Computed values

With r2SCAN+rVV10, we obtain for Fe replacing Pt (FePt) (site 2 of 2) in AuPt$_{3}$Zn$_{4}$ (space group P4/mmm) (substituted fraction x = 1/12) (remark: doubtful: it includes the strain energy of another functional's geometry) a substitution energy of 1.64 eV.

With HSE, we obtain for the (11$\bar{2}$0) surface plane of AuPd$_{2}$Pt (space group C2/m) (film thickness 5.6 Å) a calculated band gap of 0.00 eV.

With MACE-MPA-0 (machine-learned potential), we obtain for a neutral S vacancy (site 1 of 2) in Ge4STe3 (space group Cm) (32-atom cell, from the pure elements) a formation energy of 1.64 eV.

With HSE, we obtain for F$_{18}$Ge$_{2}$SnSr$_{3}$ (space group R32) a volume of 16.1 Å³ per atom.

Calculations on Al$_{3}$IrNi$_{2}$Y$_{3}$ (space group P$\bar{6}$2m) with PET-OMat-S (machine-learned potential) yield a lowest optical phonon at the zone centre (negative if imaginary) of 92.16 cm⁻¹.

Calculations on Ag$_{3}$Ni$_{3}$Pd$_{2}$ (space group C2) with LDA yield a calculated band gap of 0.00 eV.

With HSEsol, we obtain for the (1 0 0) surface plane of HfNZr$_{2}$ (space group Cmc2$_{1}$) (film thickness 8.0 Å) a work function of 3.08 eV.

Calculations on Ba$_{2}$CuLiP$_{2}$ (space group P$\bar{6}$m2) with r2SCAN+D3(BJ) yield a calculated band gap of 0.54 eV.